{"formula": "triclinic nickel metavanadate", "xc": "r2SCAN+U, with HSE06's ε∞", "highest vibration at Γ, with the longitudinal shift [cm⁻¹]": 1038, "static birefringence": 1.075}
{"formula": "beta-iron(II) molybdate", "xc": "r2SCAN+U, with PBEsol+U's ε∞", "highest vibration at Γ, with the longitudinal shift [cm⁻¹]": 985, "largest principal refractive index": 2.16}
{"formula": "triclinic MgVO3", "sg": "P-1", "xc": "r2SCAN+U, with HSE06's ε∞", "highest vibration at Γ, with the longitudinal shift [cm⁻¹]": 875}
{"formula": "tetragonal Ca3Fe2Zr2SiO12", "sg": "I4_1/acd", "xc": "r2SCAN+U, with HSE06's ε∞", "highest vibration at Γ, with the longitudinal shift [cm⁻¹]": 950, "static birefringence": 0.091}
{"formula": "tetragonal sodium cerium molybdate", "sg": "I-4", "xc": "r2SCAN+U, with HSE06's ε∞", "highest vibration at Γ, with the longitudinal shift [cm⁻¹]": 924, "largest principal refractive index": 1.94}
{"formula": "monoclinic KV3O7", "sg": "C2/m", "xc": "r2SCAN, with HSE06's ε∞", "highest vibration at Γ, with the longitudinal shift [cm⁻¹]": 1052}
{"formula": "monoclinic HfVO4", "sg": "P2/c", "xc": "r2SCAN+U, with HSE06's ε∞", "highest vibration at Γ, with the longitudinal shift [cm⁻¹]": 849, "largest principal refractive index": 2.41}
{"formula": "monoclinic Fe2O(PO4)", "sg": "C2/c", "xc": "r2SCAN+U, with PBEsol+U's ε∞", "highest vibration at Γ, with the longitudinal shift [cm⁻¹]": 1095, "polar coupling factor 1/ε∞ − 1/ε0": 0.0859}
{"formula": "trigonal Zn3MnS4", "sg": "P3m1", "xc": "r2SCAN, with HSE06's ε∞", "highest vibration at Γ, with the longitudinal shift [cm⁻¹]": 349}
{"formula": "rhombohedral MnReF6", "sg": "R-3", "xc": "r2SCAN+U, with HSE06's ε∞", "highest vibration at Γ, with the longitudinal shift [cm⁻¹]": 638, "static birefringence": 0.13}
{"formula": "orthorhombic CaGd2O4", "sg": "Pnma", "xc": "r2SCAN, with HSE06's ε∞", "highest vibration at Γ, with the longitudinal shift [cm⁻¹]": 631}
{"formula": "monoclinic Ba2Cu(AsO4)2", "sg": "C2/m", "xc": "r2SCAN, with HSE06's ε∞", "highest vibration at Γ, with the longitudinal shift [cm⁻¹]": 908, "static birefringence": 0.275}
{"formula": "perovskite MnVO3", "sg": "Pnma", "xc": "r2SCAN+U, with HSE06's ε∞", "highest vibration at Γ, with the longitudinal shift [cm⁻¹]": 798, "largest principal refractive index": 2.74}
{"formula": "monoclinic Ba2V3O9", "sg": "P2_1", "xc": "r2SCAN+U, with HSE06's ε∞", "highest vibration at Γ, with the longitudinal shift [cm⁻¹]": 973, "largest principal refractive index": 1.94}
{"formula": "monoclinic In2V2O7", "sg": "C2/m", "xc": "r2SCAN+U, with HSE06's ε∞", "highest vibration at Γ, with the longitudinal shift [cm⁻¹]": 840, "largest principal refractive index": 3.30}
{"formula": "CuMnVO4", "sg": "Cmcm", "xc": "r2SCAN+U, with HSE06's ε∞", "highest vibration at Γ, with the longitudinal shift [cm⁻¹]": 893}